When germanium incorporated on the aluminum sublattice adjacent to beryllium incorporated on the aluminum sublattice in w-AlN (charge +1, spin 1/2, about C1 symmetry, nucleus: N with 4 Al at 1.89 to 1.90 Å, 2.88 Å from the atom with the most spin) is calculated with hybrid DFT (HSE06), the isotropic ¹⁴N hyperfine coupling a is 3.62 MHz, the axial ¹⁴N hyperfine coupling b (A∥ = a + 2b) is 2.51 MHz, the quadrupole coupling eQVzz/h of ¹⁴N is 0.20 MHz, the field-gradient asymmetry η is 0.34, the net spin on the atom (in its Voronoi cell) is 0.043 electrons and the net s spin on the atom (in its PAW sphere) is 0.002 electrons.